Computed values

Crystal & Space group & Case & Functional & Remark & Result \\
\hline
monoclinic HfO2 & P21/c & Li-Ba pair (Li_{i}–Ba_{Hf}), charge 0, spin 1/2, about C1 symmetry, nucleus: O with 1 O at 2.06 Å and 3 Hf at 2.13 to 2.30 Å, with the most spin & PBEsol on HSE06 geometries & this charge is never the stable one & a_iso(¹⁷O) -55.2 MHz; ¹⁷O anisotropic HFCC A_aniso (A∥ = A_iso + 2A_aniso) -83.7 MHz; nuclear quadrupole coupling constant of ¹⁷O -7.02 MHz; ∫(ρ↑ − ρ↓) dV over the atom's Voronoi cell 0.520 electrons \\
HfZrO4 & Pc & W-Si pair (W_{Hf}–Si_{Hf}), polar orthorhombic phase, Hf and Zr in alternate (001) planes, charge +1, spin 1/2, about C1 symmetry, nucleus: O with 1 W at 2.04 Å, 2 Zr at 2.17 to 2.26 Å and 1 Hf at 2.30 Å, 2.04 Å from the atom with the most spin & DD-PBE0 on HSE06 geometries & - & a_iso(¹⁷O) 0.37 MHz; ¹⁷O anisotropic HFCC A_aniso (A∥ = A_iso + 2A_aniso) -5.45 MHz; nuclear quadrupole coupling constant of ¹⁷O -1.96 MHz; ∫(ρ↑ − ρ↓) dV over the atom's Voronoi cell 0.043 electrons \\
monoclinic ZrO2 & - & Te atom occupying an O lattice site (Te_{O}), charge +1, spin 1/2, on the O site with 3 Zr at a mean 2.09 Å, about C1 symmetry, nucleus: O with 4 Zr at 2.09 to 2.38 Å, 2.87 Å from the atom with the most spin & r2SCAN on HSE06 geometries & this charge is never the stable one; in a test radical the isotropic part was over 25% off the all-electron value & a_iso(¹⁷O) -9.02 MHz; ¹⁷O anisotropic HFCC A_aniso (A∥ = A_iso + 2A_aniso) -1.99 MHz \\
alpha-Al2O3 & R-3c & Zr-La pair (Zr_{Al}–La_{Al}), charge 0, spin 1/2, about C3 symmetry, nucleus: O with 3 Al at 1.81 to 1.94 Å and 1 La at 2.15 Å, 4.06 Å from the atom with the most spin, mean of 3 alike & HSE & - & a_iso(¹⁷O) -2.22 MHz; ¹⁷O anisotropic HFCC A_aniso (A∥ = A_iso + 2A_aniso) -0.59 MHz; nuclear quadrupole coupling constant of ¹⁷O 3.82 MHz; asymmetry parameter η 0.64; ∫(ρ↑ − ρ↓) dV over the atom's Voronoi cell 0.004 electrons; integrated p spin density inside the atomic PAW sphere 0.001 electrons \\